Calculations on the fourth transition structure for aqueous-phase cleavage of Si-Ge in Si(OH)F₂-GeH₃ by F⁻ ion, as a cluster model of SiGe (3 further explicit waters, etchant at 1 mol/L, associative path; at this point: H transfer) with ωB97M-V/SMD//B3LYP-D4 yield a central Si atomic charge (IAO) of 2.05 e and an IAO charge on the leaving Ge of -0.21 e.

With ωB97M-V/SMD//B3LYP-D4, we obtain for the fourth transition state in the aqueous cleavage of the Si-Si bond of SiF3-SiF3 (a cluster model of silicon) by water (3 further explicit waters, in pure water, associative path; at this point: H transfer) a central Si atomic charge (IAO) of 2.14 e and an IAO charge on the leaving Si of 1.32 e.